[DD-PBE0 on HSE06 geometries] theta-alumina [C2/m, #12], aluminum-site vacancy next to an interstitial hydrogen atom, charge 0, spin 1, on the Al site with 4 O at a mean 1.77 Å, about C1 symmetry, nucleus: Al with 4 O at 1.75 to 1.80 Å, 3.4 Å from the atom with the most spin (remark: the isotropic part lacks core polarization): isotropic component of the aluminum-27 hyperfine interaction = -8.39 MHz, b(²⁷Al) = (A∥ − A_iso)/2 = -0.31 MHz
[DD-PBE0 on HSE06 geometries] c-indium oxide, hafnium substitutional on indium next to a native oxygen interstitial, charge 0, spin 1/2, on the In site with 6 O at a mean 2.19 Å, about C1 symmetry, nucleus: In with 6 O at 2.13 to 2.27 Å, 3.11 Å from the atom with the most spin (remark: this charge is never the stable one; the isotropic part lacks core polarization): isotropic hyperfine coupling constant a_iso for ¹¹⁵In = -45.6 MHz, ¹¹⁵In anisotropic HF coupling A_aniso (A∥ = A_iso + 2A_aniso) = -1.26 MHz
[r²SCAN] antipolar orthorhombic (Pbca) ZrO2 doped with 6.25 cat.% La, charge-compensated by oxygen vacancies on 1.56% of the O sites, clamped to the polar phase's (111) plane at -2% biaxial strain, in its own lowest orientation, one quasi-random Zr30La2O63 cell (remark: not checked against measurements): calculated VBM–CBM gap (counting any defect levels) = 3.87 eV
[ωB97M-V/SMD//B3LYP-D4] breaking of the Zr-O bond in a cluster model of ZrO2, Zr(OH)3-OZr(OH)3, on reaction with H3PO4 in the aqueous phase, 1 further explicit water, etchant at 1 mol/L, a path on which the metal first binds the new group (remark: this method missed its lab check; in ωB97M-V/SMD it lies below a neighboring minimum, so is no barrier from that side; includes the metal's uptake of water; the metal may hold too few waters; forms with a further bridge, which can be much lower, were left out): Gibbs energy of activation Δ‡G for TS1 measured from the isolated reactants (formation of the Zr-O bond, 25 °C) = -41.9 kJ mol⁻¹
[DD-PBE0 + transition-state theory with r2SCAN prefactors] single H atom trapped in an O vacancy in low-density amorphous InGaZnO4 (5.24 g cm⁻³), mean over sites (remark: a learned potential made the glass; not checked against measurements): common logarithm of the jump frequency in s⁻¹, lowest-barrier step from H on a metal to a hydroxyl group, charge +1, 100 °C = -4.2, common logarithm of the jump frequency in s⁻¹, lowest-barrier step from H on a metal to a hydroxyl group, charge +1, 250 °C = 0.8
[r2SCAN with a full core hole] amorphous oxide with a metal composition of In:Ga:Zn = 4:1:1, O atom (neighbours Ga at 1.82 Å (which has 4 O), In at 2.08 Å (5 O), In at 2.11 Å (4 O); 2.57 Å from the defect) at an O vacancy (charge 0; the missing O was bonded to 2 In and 1 Ga; nearest metals In at 1.3 Å, In at 1.9 Å, Ga at 2.6 Å, Zn at 3.1 Å and In at 3.9 Å), 1 eV broadening, energy scale calibrated to ZnO's measured peak (remark: not checked against measurements; a learned potential made the glass): O K-edge σ_abs at peak 1 of 4 = 0.75 Mb, O K-edge XAS peak cross-section (peak 2 of 4) = 0.92 Mb, O K-edge XANES peak cross-section (peak 3 of 4) = 0.92 Mb, oxygen K-edge X-ray absorption cross section at peak 4 of 4 = 0.89 Mb
[transition-state theory on HSE06-D3(BJ)//r2SCAN+rVV10] Si(100)-(2×1), with one Cl on each dimer atom, etch step (*Si)2(*SiCl)SiCl + CF3(g) → (*Si)(*SiCl)SiCl(CF3) + *Si• (CF3• breaking the Si-Si back bond), 1.18 nm² cell (remark: this method missed its lab check on barriers; a higher saddle may lie on the way; a lower path may exist; semilocal DFT tends to lower or remove radicals' barriers): decadic logarithm of the barrier-crossing frequency per vacant site in s⁻¹ from the gas at 1 Torr and 25 °C = -16.7, decadic logarithm of the barrier-crossing frequency per vacant site in s⁻¹ from the gas at 1 Torr and 250 °C = -9.1, decadic logarithm of the barrier-crossing frequency per vacant site in s⁻¹ from the gas at 1 Torr and 600 °C = -4.9, common logarithm of the rate coefficient in s⁻¹ for crossing the barrier from the adsorbed state at 25 °C = -7.4
[PW6B95-D3(BJ)//ωB97X-D3(BJ)] gas-phase protolysis SiH(N(CH3)2)3 + HI → SiHI(N(CH3)2)2 + HN(CH3)2 (remark: the same calculation in ωB97M-V missed its lab check on activation energies): relative enthalpy ΔH of the singlet TS in step 2 of 2 at 298 K (separated reactants as zero) = -22.9 kJ mol⁻¹
[PBEsol on r2SCAN geometries] interstitially incorporated Pt in amorphous Cu50Zr50, relaxed from the largest voids, mean over sites (remark: not checked against measurements; a learned potential made the glass; other atoms move most in some hops): insertion energy at the transition state of the easiest hop, with respect to bulk Pt = -0.75 eV
[HSE06 on r2SCAN+rVV10 geometries] bilayer of H-WSTe (Te-W-S from the bottom) on H-WSTe (S-W-Te from the bottom) in AbA CbC stacking, sites lettered from the bottom, anions in capitals (remark: not checked against measurements): valence band maximum at the Γ point with respect to the top-surface vacuum level = -6.091 eV, layer-projected weight of the valence band maximum (VBM) on layer 1 from the bottom = 50 %, layer-projected weight of the valence band maximum (VBM) on layer 2 from the bottom = 50 %, E_CBM(0.59 Γ→K) − E_vac (top side) = -4.496 eV, layer-projected weight of the conduction band minimum (CBM) on layer 1 from the bottom = 50 %, layer-projected weight of the conduction band minimum (CBM) on layer 2 from the bottom = 50 %
[rev-vdW-DF2] reaction 3 Hf(N(CH3)2)3Cp(g) + 4 NH3(g) → Hf3N4(s) + 3 CpH(g) + 9/2 C2H4(g) + 9 HCN(g) + 18 H2(g) (remark: this method missed its lab check, putting depositions too far uphill): ΔEel for the reaction = 21.57 eV, reaction free energy at 200 °C with each gas at 1 bar = -1.00 eV, reaction free energy at 300 °C with each gas at 1 bar = -4.70 eV, reaction free energy at 400 °C with each gas at 1 bar = -8.42 eV
[r²SCAN] niobium nitride [P-6m2, #187], solute Li atoms, rich limits set by the pure elements or spontaneous vacancies, ignoring other compounds (remark: not checked against measurements): equilibrium activation energy for diffusion by the interstitial mechanism, relative to its most stable site (Nb-rich limit) = 5.29 eV, equilibrium activation energy for diffusion by the interstitial mechanism, relative to its most stable site (N-rich limit) = 7.95 eV
[BEEF-vdW on rev-vdW-DF2 geometries] uncovered (110) surface of SnO2 with the rutile structure, ordered monolayer of the thiol C11H25NS (R-SH → RS* + H*, R = 11-aminoundecyl, H* on a surface anion), 3.11 molecules per nm², 2 per cell (remark: this kind of calculation missed its lab check; sensitive to the slab's thickness; such changes were mostly too negative): work function shift ΔΦ on coating (vacuum-level step, excluding band bending) = -1.11 eV
[r2SCAN+rVV10] reconstructed fluorinated wurtzite ZnO(10-10) surface bearing F, after adsorption of 6.0 HF molecules per nm², 1.34 nm² cell (remark: a rebuilt layer, which a real surface needn't reach): initial mean Bader charge on lifted surface Zn with 2 bonds to added F = 1.34 e, mean Bader charge of lifted surface Zn bonded to 2 F from the added atoms, after modification = 1.46 e, initial mean length of the Zn–O back bonds that survive modification, for surface Zn that ends up lifted and bonded to 2 added F = 1.935 Å, average length of the remaining back bonds to O on the modified surface, for lifted surface Zn binding 2 added F = 1.937 Å
[harmonic transition-state theory on r2SCAN+rVV10//rev-vdW-DF2] breakdown of HCOOH* into HCO* and OH* on an Mo(110) surface carrying a preadsorbed O layer of 6.2 atoms per nm², 1.12 nm² cell (remark: the same calculation in rev-vdW-DF2 missed its lab check on clean surfaces' barriers; the layer rearranges into a higher form than its reference, and a lower one may exist; any barrier to entering the layer is left out): log10 of the probability of reaction per impinging gas molecule at 300 °C, provided the layer does not block it = 0.0
[r²SCAN] amorphous oxide with a metal composition of In:Ga:Zn = 1:1:4, O vacancy (charge +1; the missing O was bonded to 4 Zn; nearest metals Zn at 1.8 Å, Zn at 2.1 Å, Zn at 3.1 Å, Zn at 3.2 Å and In at 3.4 Å) (remark: not checked against measurements; a learned potential made the glass; it may ionize in a larger cell; this form is never the stable one in HSE06): standard deviation σ of the entire In, Ga and H hyperfine pattern in ESR = 13.7 mT, standard deviation σ of the entire In, Ga and H hyperfine pattern in ESR after removing the nucleus with the largest contribution = 5.9 mT, unpaired-spin participation ratio relative to the cell size (about 160 atoms) = 0.059